First-principles data

GaInN2 (space group P3m1), (11-20) surface, d_slab = 8.4 Å
functional: HSE06@PBE
valence band maximum below the vacuum level: 6.14 eV

BN, 2D sheet
functional: PBE+D3
valence band maximum below the vacuum level: 5.82 eV

wurtzite AlN (space group P63mc), (10-10) surface, 16.3 Å film
functional: HSE06@PBE
valence band maximum below the vacuum level: 6.56 eV
measured: AlN (P63mc): ionisation energy 9.5 eV (air-exposed epitaxial film, unchanged after sputter and anneal, synchrotron ARUPS)

AgLi3Cl3Br (space group I4mm), (100) surface, d_slab = 5.2 Å
functional: PBE
valence band maximum below the vacuum level: 6.36 eV

SiSn (space group P6_3/mmc), (0001) surface, 20.7 Å slab, dangling bonds saturated with H
functional: TPSS
valence band maximum below the vacuum level: 4.56 eV

ZrHfS3Te (space group Cm), 2D sheet, 2-layer-thick film
functional: r²SCAN+D3(BJ)
remark: doubtful
valence band maximum below the vacuum level: 5.18 eV

NbScO4 (space group Pmn2_1), (100) surface, d_slab = 10.2 Å
functional: PBEsol
valence band maximum below the vacuum level: 6.93 eV

2H-PbI2, 2D sheet, 4-layer-thick film
functional: r²SCAN+rVV10
valence band maximum below the vacuum level: 6.41 eV

BiTeI, 2D sheet, biaxially strained in-plane by +0.75%
functional: RPBE
remark: doubtful
valence band maximum below the vacuum level: 5.61 eV

SrSnS3 (space group Pnma), (010) surface, 3.9 Å film
functional: HSE06@PBE
valence band maximum below the vacuum level: 7.26 eV

ZnSiS3 (space group Cc), (010) surface, 5.6 Å film
functional: PBEsol
valence band maximum below the vacuum level: 6.36 eV

BiSbSe2Te, point defect Se_Te^{0} (next to 2 Bi and 4 Sb) in a sheet, 20-atom host supercell
functional: PBE
valence band maximum below the vacuum level: 5.31 eV

InBr3, 2D sheet
functional: PBE+D3
valence band maximum below the vacuum level: 7.18 eV

Sb4S3Te3, point defect V_Te^{0} (6-fold site) in a sheet, 20-atom host supercell
functional: HSE06@PBE
valence band maximum below the vacuum level: 5.85 eV

BiTeCl (space group P6_3mc), 2D sheet, number of layers: 1
functional: PBE+D3(BJ)
remark: doubtful
valence band maximum below the vacuum level: 6.83 eV

wurtzite CdTe (space group P63mc), (10-10) surface, 7.9 Å film
functional: LDA
valence band maximum below the vacuum level: 5.46 eV
measured: CdTe (phase not stated): ionisation energy 5.78 eV (p-type, quoted as hole affinity)

GaSr2SbO6 (space group I4/m), (100) surface, d_slab = 8.3 Å
functional: r2SCAN
valence band maximum below the vacuum level: 6.21 eV

rock-salt MgO, (001) surface, d_slab = 17.0 Å
functional: HSE06@PBE
valence band maximum below the vacuum level: 6.53 eV
measured: MgO (Fm-3m): ionisation energy 6.7 eV (MIES)

GaInNAs (space group P3m1), (11-20) surface, d_slab = 5.6 Å
functional: RPBE+D3
valence band maximum below the vacuum level: 4.61 eV

hexagonal-diamond Ge (space group P63/mmc), (0001) surface, 6.6 Å film, hydrogen-capped
functional: rSCAN
valence band maximum below the vacuum level: 4.65 eV

beta-GaAlO3, (100) surface, d_slab = 17.7 Å
functional: PBE
valence band maximum below the vacuum level: 7.04 eV

rock-salt RbF (space group Fm-3m), (001) surface, d_slab = 17.2 Å
functional: PBEsol
valence band maximum below the vacuum level: 5.40 eV

Ga3As2P (space group I-4m2), (100) surface, d_slab = 10.0 Å
functional: LDA
valence band maximum below the vacuum level: 5.19 eV

alpha-cristobalite GeO2, (001) surface, d_slab = 7.3 Å
functional: PW91
valence band maximum below the vacuum level: 8.13 eV